Computed values

HSE06 ΔSCF on r²SCAN+rVV10 geometries predicts that a surface Zn atom (bonded to 3 O; 1.9 Å below the surface's top heavy atom; one of 2 alike) of bare, unpassivated amorphous InGaZnO$_{4}$ (remark: its lab check passed, but had no case like this; one small patch, and a learned potential made the glass) has a Zn 2p3/2 relative binding energy (substrate line set to zero) of 1.03 eV.
PBEsol ΔSCF on r²SCAN+rVV10 geometries predicts that a surface Zn atom (bonded to 4 O; 1.2 Å below the adsorbate-free surface's top heavy atom; one of 3 alike) beside the adsorbed product of the step O-H* + InMe3 → O-InMe2* + CH4 on hydroxylated wurtzite ZnO(0001), with 5.6 bridging OH per nm² (coverage 0.92 per nm²) (remark: its lab check passed, but had no case like this; the slab has an unscreened polarization field; the slab's own field lowers the top's lines by roughly 0.2 eV against the substrate's; the product may have lower forms) has a Zn 2p3/2 relative binding energy (substrate line set to zero) of 0.50 eV.